{"formula": "CrB-type VB", "sg": "Cmcm", "case": "-4.5% uniaxial strain along [010]", "xc": "r²SCAN", "longest distance from V to its first shell of neighbours [Å]": 2.226, "mean transverse strain [%]": 0.710}
{"formula": "RbKNaAgF6", "sg": "F-43m", "xc": "LDA", "calculated band gap [eV]": 0.0}